Simulation summary

crystal, symmetry, case, functional, remark, result
a-In–Ga–Zn–O with cation ratio In:Ga:Zn = 1:4:1, -, "O atom (neighbours Ga at 1.80 Å (which has 3 O), Ga at 1.95 Å (5 O), Zn at 1.95 Å (4 O); 2.7 Å from the defect) at an O vacancy (charge +2; the missing O was bonded to 1 In, 1 Ga and 1 Zn; nearest metals Ga at 2.4 Å, Zn at 2.6 Å, In at 2.6 Å, Ga at 2.8 Å and Ga at 2.9 Å)", r2SCAN ΔSCF, "not checked against measurements; a learned potential made the glass; without the cell's charged background, about 0.2 eV higher per unit of positive charge", core-level O 1s binding-energy shift (relative to its element's mean in the defect-free film) 0.82 eV
monoclinic HfO2, P2_1/c, "interstitial Ta atom, charge +3, atom: O with 3 Hf at 2.18 to 2.24 Å, 1 Ta at 2.25 Å and 1 O at 2.62 Å, 2.3 Å from the defect", PBEsol ΔSCF on r2SCAN geometries, such values missed their lab check; the ground state's spin is unsure, core-level O 1s binding-energy shift (relative to the same site in the perfect crystal) 0.81 eV; core-level O 1s binding-energy shift (relative to the mean over O's sites in the perfect crystal) 1.05 eV
amorphous In-Ga oxide (In:Ga = 2:1), -, "O atom (neighbours Ga at 1.85 Å (which has 4 O), In at 2.10 Å (5 O), In at 2.30 Å (5 O); 2.93 Å from the defect) at an O vacancy holding one H (charge -1; as H on metal; the missing O was bonded to 2 In and 2 Ga; nearest metals In at 1.9 Å, Ga at 2.1 Å, In at 2.2 Å, Ga at 2.3 Å and Ga at 3.4 Å)", LAK ΔSCF on r2SCAN geometries, "not checked against measurements; a learned potential made the glass; it may ionize in a larger cell; metals trap two of the electrons, and in HSE06 such forms are almost never as stable as charge +1; includes a lasting rearrangement of the glass; without the cell's charged background, about 0.2 eV higher per unit of positive charge", core-level O 1s binding-energy shift (relative to its element's mean in the defect-free film) -0.57 eV
amorphous HfO2/amorphous In2O3 heterostructure, -, O atom (bonded to 3 In at 2.03 to 2.16 Å; 3.0 Å from the defect's centre; 4.2 Å into the amorphous In2O3 from the interface) at an O vacancy (charge 0; 1.3 Å into the amorphous In2O3 from the interface) in a stack, r2SCAN ΔSCF on HSE06 geometries, atoms' shifts narrowly missed their lab check; one small model of the interface, core-level O 1s binding-energy shift (relative to the mean line inside the amorphous In2O3 without the defect) -0.78 eV
amorphous In-Ga-Zn oxide (In:Ga:Zn = 3:2:1), -, "O atom (neighbours Ga at 2.02 Å (which has 5 O), In at 2.09 Å (5 O), In at 2.12 Å (4 O), In at 2.35 Å (6 O)), defect-free, quenched sample 5", LAK ΔSCF on r2SCAN geometries, not checked against measurements; a learned potential made the glass, core-level O 1s binding-energy shift (relative to its element's mean in the defect-free film) -0.11 eV
HfSiO4, I41/amd, "F on O's site next to a vacancy of O, charge -1, atom: O with 1 Si at 1.75 Å and 2 Hf at 2.10 to 2.21 Å, 4.8 Å from the defect", r2SCAN ΔSCF, "such values missed their lab check; less sure, as charge may have moved towards the hole", core-level O 1s binding-energy shift (relative to the perfect crystal) -1.15 eV; final-state (screening) part of the O 1s shift (relative to the perfect crystal) -0.29 eV
amorphous Al2O3/amorphous InGaZnO4 heterostructure, -, O atom (bonded to 3 Al at 1.80 to 1.98 Å; 4.7 Å from the defect's centre; 1.2 Å into the amorphous Al2O3 from the interface) at an O vacancy (charge +2; 2.0 Å into the amorphous Al2O3 from the interface) in a stack, PBEsol ΔSCF on HSE06 geometries, atoms' shifts narrowly missed their lab check; one small model of the interface; includes a wider rearrangement of the stack; not converged with the cell's size, core-level O 1s binding-energy shift (relative to the mean line inside the amorphous Al2O3 without the defect) 0.64 eV; initial-state part of the O 1s shift (relative to the mean line inside the amorphous Al2O3 without the defect) 0.83 eV
Al2O3 film on (0001)-oriented 4H-SiC, -, O atom (bonded to 3 Al at 1.79 to 1.80 Å; 2.0 Å from the defect's centre; 3.0 Å into the amorphous Al2O3 from the interface at the Si face (0001) of 4H-SiC) at interstitial H (charge -1; 2.9 Å into the amorphous Al2O3 from the interface at the Si face (0001) of 4H-SiC) in a stack, PBEsol ΔSCF on HSE06 geometries, atoms' shifts narrowly missed their lab check; one small model of the interface; includes a wider rearrangement of the stack, core-level O 1s binding-energy shift (relative to the mean line inside the amorphous Al2O3 without the defect) -2.19 eV; initial-state part of the O 1s shift (relative to the mean line inside the amorphous Al2O3 without the defect) -2.16 eV; final-state (screening) part of the O 1s shift (relative to the mean line inside the amorphous Al2O3 without the defect) -0.03 eV
a-Ta2O5 functionalized with OH at 4.7 groups/nm², -, "O atom (in C6H15O3Ti; bonded to H and Ti; accepting an H bond from O, donating an H bond to O) of the adsorbed product of the step O-Ti(OiPr)3* + H2O → O-Ti(OH)(OiPr)2* + iPrOH (earlier: Ti(OiPr)4 binds at O-H and loses OiPr as iPrOH), 0.79 nm⁻² coverage", r2SCAN ΔSCF on r2SCAN+rVV10 geometries, "not checked against measurements; one small patch, and a learned potential made the glass; the surface is metastable, as it has a lower form; the product may have lower forms", core-level O 1s binding-energy shift (relative to O bonded to 2 H in gaseous H2O) -4.51 eV; initial-state part of the O 1s shift (relative to O bonded to 2 H in gaseous H2O) -0.76 eV; final-state (screening) part of the O 1s shift (relative to O bonded to 2 H in gaseous H2O) -3.75 eV
bare hexagonal La2O3(0001) surface, -, "surface O atom (bonded to N of the adsorbate; 2.7 Å above the adsorbate-free surface's top heavy atom) beside reacted NF3 (split into NO (with O from the slab, on La and O) and 3 × F (on La)), 0.83 nm⁻² coverage", HSE06 ΔSCF on r2SCAN+rVV10 geometries, "its lab check passed, but had no case like this; the substrate's O line converged slowly; other products may be lower; a little less sure, as it converged slowly", core-level O 1s binding-energy shift (relative to the substrate's own line) 4.72 eV
monoclinic HfO2(010) between TiN(001) electrodes with 3.7 more O per nm², -, O atom (bonded to 3 Hf at 2.01 to 2.15 Å; 2.7 Å from the defect's centre; 4.3 Å into the monoclinic HfO2(010) from the electrode's outer plane) at N on O's site (2.1 Å into the monoclinic HfO2(010) from the electrode's outer plane) in a stack, LAK ΔSCF on r2SCAN geometries, atoms' shifts narrowly missed their lab check; one small model of the interface; the shift's zero is unsure by a few tenths of an eV, core-level O 1s binding-energy shift (relative to the mean line 3 to 5.5 Å from the metal in the monoclinic HfO2(010) without the defect) -0.43 eV
amorphous Al2O3 on amorphous SiO2, -, O atom (bonded to 1 Si at 1.70 Å and 2 Al at 1.78 to 1.86 Å; 4.0 Å from the defect's centre; 0.6 Å into the amorphous Al2O3 from the interface) at an O vacancy with added 2 H (charge +4; 2.4 Å into the amorphous Al2O3 from the interface) in a stack, r2SCAN ΔSCF on HSE06 geometries, atoms' shifts narrowly missed their lab check; one small model of the interface; includes a wider rearrangement of the stack; an unsure alignment; atoms move off their sites; the passivant doesn't stay bonded at the defect, core-level O 1s binding-energy shift (relative to the same atom without the defect) 1.84 eV
HfO2 over a SiO2 interlayer on Si(001) (model 2), -, O atom (bonded to 2 Si at 1.63 to 1.64 Å with an angle of 149°; 2.0 Å from the defect's centre; at the Si/SiO2 interface at the channel's upper face) at a Si dangling bond (backed by two Si and one O) with added F (charge 0; 0.1 Å into the amorphous SiO2 from the Si/SiO2 interface at the channel's upper face) in a stack, r2SCAN ΔSCF on HSE06 geometries, atoms' shifts narrowly missed their lab check; one small model of the interface, core-level O 1s binding-energy shift (relative to the mean line inside the amorphous SiO2 on the channel's upper face without the defect) -1.00 eV
Si4O5N2 on (001)-oriented Si, -, O atom (bonded to 3 Si at 1.73 to 1.80 Å; 0.2 Å from the defect's centre; 2.0 Å into the amorphous Si4O5N2 from the interface) at an N vacancy (charge +1; 1.9 Å into the amorphous Si4O5N2 from the interface) in a stack, PBEsol ΔSCF on HSE06 geometries, atoms' shifts narrowly missed their lab check; one small model of the interface; atoms move off their sites, core-level O 1s binding-energy shift (relative to the mean line inside the amorphous Si4O5N2 without the defect) 1.45 eV; initial-state part of the O 1s shift (relative to the mean line inside the amorphous Si4O5N2 without the defect) 2.10 eV; final-state (screening) part of the O 1s shift (relative to the mean line inside the amorphous Si4O5N2 without the defect) -0.65 eV
a-In–Ga–Zn–O with cation ratio In:Ga:Zn = 1:3:6, -, "O atom (neighbours Ga at 1.87 Å (which has 4 O), Ga at 1.88 Å (4 O), Zn at 2.00 Å (4 O); 3.69 Å from the defect) at interstitial H (charge -1; as H on metal; nearest metals Zn at 1.7 Å, Ga at 1.9 Å, Ga at 2.8 Å, In at 2.8 Å and Zn at 2.9 Å)", LAK ΔSCF on r2SCAN geometries, "not checked against measurements; a learned potential made the glass; usually not the lowest form at this charge; without the cell's charged background, about 0.2 eV higher per unit of positive charge", core-level O 1s binding-energy shift (relative to its element's mean in the defect-free film) -0.16 eV
amorphous Ga-Zn oxide (Ga:Zn = 1:2), -, "O atom (neighbours Ga at 1.94 Å (which has 4 O), Zn at 1.99 Å (4 O), Zn at 2.04 Å (3 O), Ga at 2.10 Å (5 O); 2.61 Å from the defect) at interstitial H (charge -1; as H on metal; nearest metals Zn at 1.6 Å, Zn at 1.7 Å, Ga at 2.5 Å, Zn at 2.9 Å and Zn at 2.9 Å)", r2SCAN ΔSCF, "not checked against measurements; a learned potential made the glass; usually not the lowest form at this charge; includes a lasting rearrangement of the glass; without the cell's charged background, about 0.2 eV higher per unit of positive charge", core-level O 1s binding-energy shift (relative to its element's mean in the defect-free film) 0.30 eV
a-In–Ga–Zn–O with cation ratio In:Ga:Zn = 3:1:1, -, "O atom (neighbours In at 2.02 Å (which has 5 O), In at 2.07 Å (5 O), In at 2.31 Å (5 O); 2.58 Å from the defect) at interstitial H (charge -1; as H on metal; nearest metals Zn at 1.6 Å, In at 2.3 Å, In at 2.6 Å, Zn at 3.7 Å and Ga at 3.7 Å)", LAK ΔSCF on r2SCAN geometries, "not checked against measurements; a learned potential made the glass; usually not the lowest form at this charge; includes a lasting rearrangement of the glass; without the cell's charged background, about 0.2 eV higher per unit of positive charge", core-level O 1s binding-energy shift (relative to its element's mean in the defect-free film) -0.56 eV
H-capped Si(111) with H bonded 1:1 to the top-layer Si atoms, -, "O atom (in C2H2F3O2; bonded to H and C) of reacted CF3COOH (turned into C2H2F3O2 (with H from the slab, on Si)), 0.87 nm⁻² coverage", PBEsol ΔSCF on r2SCAN+rVV10 geometries, not checked against measurements; other products may be lower, core-level O 1s binding-energy shift (relative to O bonded to H and C in gaseous CF3COOH) -3.12 eV
adsorbate-free Mo(110), -, "O atom (bonded to P, and to 2 Mo of the surface) of intact adsorbed BuPO3H2, 0.65 nm⁻² coverage", PBEsol ΔSCF on r2SCAN+rVV10 geometries, not checked against measurements, "core-level O 1s binding-energy shift (relative to O bonded to P in gaseous BuPO3H2, after adding the adsorbate-free surface's work function) 0.37 eV"
a-In–Ga–Zn–O with cation ratio In:Ga:Zn = 2:3:1, -, "O atom (neighbours Ga at 1.84 Å (which has 4 O), Ga at 1.91 Å (5 O), In at 2.22 Å (5 O); 2.49 Å from the defect) at an O vacancy (charge 0; the missing O was bonded to 1 In and 2 Ga; nearest metals Ga at 1.5 Å, In at 1.9 Å, Ga at 2.4 Å, Ga at 3.3 Å and Ga at 3.7 Å)", HSE06 ΔSCF on r2SCAN geometries, not checked against measurements; a learned potential made the glass, core-level O 1s binding-energy shift (relative to its element's mean in the defect-free film) -0.27 eV
amorphous In-Ga oxide (In:Ga = 3:1), -, "O atom (neighbours Ga at 1.91 Å (which has 4 O), In at 2.25 Å (5 O), In at 2.26 Å (5 O), In at 2.53 Å (6 O); 3.18 Å from the defect) at an O vacancy (charge +2; the missing O was bonded to 2 In and 2 Ga; nearest metals Ga at 2.3 Å, In at 2.3 Å, Ga at 2.4 Å, In at 2.6 Å and Ga at 3.4 Å)", HSE06 ΔSCF on r2SCAN geometries, "not checked against measurements; a learned potential made the glass; includes a lasting rearrangement of the glass; without the cell's charged background, about 0.2 eV higher per unit of positive charge", core-level O 1s binding-energy shift (relative to its element's mean in the defect-free film) 0.81 eV
"hydroxylated anatase TiO2(001), with 4.7 terminal OH per nm²", -, "O atom (bonded to C and Si; accepting an H bond from O) of intact adsorbed Si(nPr)(OMe)3, coverage 0.78 per nm²", PBEsol ΔSCF on r2SCAN+rVV10 geometries, not checked against measurements; the real surface's full reconstruction is left out, core-level O 1s binding-energy shift (relative to O bonded to C and Si in gaseous Si(nPr)(OMe)3) -0.17 eV
a-In–Ga–Zn–O with cation ratio In:Ga:Zn = 1:2:1, -, "O atom (neighbours Ga at 1.84 Å (which has 4 O), Zn at 1.88 Å (4 O), Zn at 1.94 Å (3 O); 2.67 Å from the defect) at an O vacancy holding one H (charge -1; as H on metal; the missing O was bonded to 2 In and 1 Ga; nearest metals Zn at 1.6 Å, Ga at 1.7 Å, In at 2.3 Å, In at 2.5 Å and In at 3.7 Å)", r2SCAN ΔSCF, "not checked against measurements; a learned potential made the glass; metals trap two of the electrons, and in HSE06 such forms are almost never as stable as charge +1; without the cell's charged background, about 0.2 eV higher per unit of positive charge", core-level O 1s binding-energy shift (relative to its element's mean in the defect-free film) -0.47 eV
W(110)/m-HfO2(010)/W(110) stack with 5.6 extra O atoms per nm², -, O atom (bonded to 2 Hf at 2.05 to 2.17 Å and 2 W at 2.08 to 2.34 Å; 2.4 Å from the defect's centre; 1.8 Å into the monoclinic HfO2(010) from the electrode's outer plane) at interstitial H (1.3 Å outside the electrode's outer plane) in a stack, PBEsol ΔSCF on r2SCAN geometries, atoms' shifts narrowly missed their lab check; one small model of the interface; the shift's zero is unsure by a few tenths of an eV, core-level O 1s binding-energy shift (relative to the mean line 3 to 5.5 Å from the metal in the monoclinic HfO2(010) without the defect) 0.10 eV; initial-state part of the O 1s shift (relative to the mean line 3 to 5.5 Å from the metal in the monoclinic HfO2(010) without the defect) 0.64 eV; final-state (screening) part of the O 1s shift (relative to the mean line 3 to 5.5 Å from the metal in the monoclinic HfO2(010) without the defect) -0.54 eV
SiO2 on relaxed Si0.25Ge0.75(001), -, O atom (bonded to 2 Si at 1.62 to 1.67 Å with an angle of 119°; 3.1 Å from the defect's centre; 0.4 Å into the amorphous SiO2 from the interface) at a Ge dangling bond (backed by two Si and one Ge) (charge 0; spin moment 1 μB; 1.4 Å into the Si0.25Ge0.75 from the interface) in a stack, HSE06 ΔSCF, atoms' shifts narrowly missed their lab check; one small model of the interface; the alloy is an ordered stand-in; the mean of any spin-split line, core-level O 1s binding-energy shift (relative to the mean line inside the amorphous SiO2 without the defect) -1.37 eV
α-cristobalite SiO2 (101) with silanol number α_OH = 4.9 nm⁻² (single silanols), -, "O atom (in CHCoO2; bonded to C and Co; one of 2 alike) of the adsorbed product of the step O-Co(C5H5)* + HCOOH → O-Co(O2CH)* + CpH (earlier: CoCp2 binds at O-H and loses Cp as CpH), 0.61 nm⁻² coverage", HSE06 ΔSCF on r2SCAN+rVV10 geometries, not checked against measurements; the product may have lower forms, core-level O 1s binding-energy shift (relative to O bonded to C in gaseous HCOOH) -0.73 eV
amorphous ZrO2/amorphous Al2O3 heterostructure, -, O atom (bonded to 1 Al at 1.76 Å and 2 Zr at 2.04 to 2.24 Å; 2.0 Å from the defect's centre; 0.6 Å into the amorphous Al2O3 from the interface) at an O vacancy (charge +2; 2.0 Å into the amorphous Al2O3 from the interface) in a stack, HSE06 ΔSCF, atoms' shifts narrowly missed their lab check; one small model of the interface; includes a wider rearrangement of the stack, core-level O 1s binding-energy shift (relative to the same atom without the defect) 0.13 eV
monoclinic ZrO2, P21/c, "Cl on O's site next to Sr on Zr's site, charge +3, on the O site with 3 Zr at 2.05 to 2.16 Å, atom: O with 1 Cl at 1.71 Å, 2 Zr at 2.17 to 2.39 Å and 1 Sr at 2.36 Å, 1.7 Å from the defect", r2SCAN ΔSCF, "such values missed their lab check; less sure, as charge may have moved towards the hole", core-level O 1s binding-energy shift (relative to the same site in the perfect crystal) 2.36 eV; core-level O 1s binding-energy shift (relative to the mean over O's sites in the perfect crystal) 2.14 eV; final-state (screening) part of the O 1s shift (relative to the same site in the perfect crystal) -0.35 eV
a-In–Ga–Zn–O with cation ratio In:Ga:Zn = 1:1:2, -, O atom (of those within 4 Å) whose 1s level changes most at interstitial H (charge -1), HSE06 ΔSCF on r2SCAN geometries, "not checked against measurements; a learned potential made the glass; without the cell's charged background, about 0.2 eV higher per unit of positive charge; some sites include a lasting rearrangement of the glass; most sites probably have a lower form", "core-level O 1s binding-energy shift (relative to its element's mean in the defect-free film, mean over 33 sites) -0.29 eV; core-level O 1s binding-energy shift (relative to its element's mean in the defect-free film, lowest of 33 sites) -1.08 eV; core-level O 1s binding-energy shift (relative to its element's mean in the defect-free film, highest of 33 sites) 0.47 eV; core-level O 1s binding-energy shift (relative to its element's mean in the defect-free film, mean over the 4 sites where it's bonded to 2 In and 1 Ga) -0.52 eV; core-level O 1s binding-energy shift (relative to its element's mean in the defect-free film, mean over the 3 sites where it's bonded to 2 In, 1 Ga and 1 Zn) -0.36 eV"
amorphous SiO2 on amorphous InGaZnO4 (model 2), -, O atom (bonded to 1 Zn at 1.93 Å and 2 In at 2.06 Å; 2.7 Å from the defect's centre; 2.8 Å into the amorphous InGaZnO4 from the interface) at a Ga vacancy with added H (charge -2; 1.1 Å into the amorphous InGaZnO4 from the interface) in a stack, PBEsol ΔSCF on HSE06 geometries, atoms' shifts narrowly missed their lab check; one small model of the interface; includes a wider rearrangement of the stack; atoms move off their sites, core-level O 1s binding-energy shift (relative to the same atom without the defect) -0.57 eV; initial-state part of the O 1s shift (relative to the same atom without the defect) -0.43 eV; final-state (screening) part of the O 1s shift (relative to the same atom without the defect) -0.14 eV
amorphous InZnO_x (In/Zn = 1/2), -, O atom (of those within 4 Å) whose 1s level changes most at an O vacancy holding two H (charge 0), LAK ΔSCF on r2SCAN geometries, not checked against measurements; a learned potential made the glass; some sites include a lasting rearrangement of the glass, "core-level O 1s binding-energy shift (relative to its element's mean in the defect-free film, mean over 8 sites) -0.13 eV; core-level O 1s binding-energy shift (relative to its element's mean in the defect-free film, lowest of 8 sites) -0.68 eV; core-level O 1s binding-energy shift (relative to its element's mean in the defect-free film, highest of 8 sites) 0.64 eV; scatter (1σ) of the core-level O 1s binding-energy shift (over 8 sites) 0.45 eV; core-level O 1s binding-energy shift (relative to its element's mean in the defect-free film, mean over the 3 sites where it's bonded to 2 In and 1 Zn) -0.15 eV; core-level O 1s binding-energy shift (relative to its element's mean in the defect-free film, mean over the 3 sites where it's bonded to 2 In and 2 Zn) -0.04 eV"
amorphous HfO2/amorphous InGaZn4O7 heterostructure, -, "O atom (bonded to 1 H at 0.98 Å, 1 Ga at 1.99 Å and 1 In at 2.18 Å; bonded to the added H; 5.4 Å into the amorphous InGaZn4O7 from the interface) at Si on Zn's site with added H (charge +3; 3.7 Å into the amorphous InGaZn4O7 from the interface) in a stack", HSE06 ΔSCF, atoms' shifts narrowly missed their lab check; one small model of the interface; includes a wider rearrangement of the stack, core-level O 1s binding-energy shift (relative to the same atom without the defect) 2.58 eV